Calculated properties

AlGa₃N₃Sb (Cm) / HSE06 / lowest Γ-point phonon frequency excluding acoustic modes (imaginary reported as negative) 63.74 1/cm